Calculations on LiCd (P4/mmm) with DFT (PBE) (remark: doubtful: the cell and its end members may not have kept one structure) yield an energy of mixing from Li and Cd in the Fm-3m structure of -263.6 meV/atom.